DFT results

| formula | case | functional | remark | result |
|---|---|---|---|---|
| hydroxylated (0001) surface of hexagonal La₂O₃ with 10.0 OH groups per nm² | Cl atom (bonded to 3 La of the surface; accepting an H bond from O) of reacted SiHCl3 (split into Cl2HSi (on O) and Cl (on La)), coverage 0.83 × 10¹⁴ cm⁻² | r2SCAN ΔSCF on r2SCAN+rVV10 geometries | not checked against measurements; one of several forms of this termination; the surface is metastable, as it has a lower form; other products may be lower | Cl 2p3/2 CLS in the initial-state approximation, relative to Cl bonded to Si in isolated SiHCl₃ molecules -3.26 eV |
| bare RuAl(110) surface | Cl atom (bonded to Nb) of intact adsorbed NbCl5, coverage 1.00 × 10¹⁴ cm⁻² | r2SCAN ΔSCF on r2SCAN+rVV10 geometries | not checked against measurements; at best metastable, as a reacted form is lower | initial-state part of the Cl 2p3/2 shift (relative to Cl bonded to Nb in gaseous NbCl5, a mean over 5 such atoms, after adding the adsorbate-free surface's work function) -1.86 eV |
| Ge(100)-p(2×2) (clean, buckled dimers) | Cl atom (bonded to Ta; Cl-Ta 2.26 Å) of intact adsorbed TaCl5, coverage 0.78 × 10¹⁴ cm⁻² | r2SCAN ΔSCF on r2SCAN+rVV10 geometries | not checked against measurements | Cl 2p3/2 initial-state CLS relative to the Cl bonded to Ta in the free TaCl₅ molecule, mean of 5 such atoms 0.07 eV |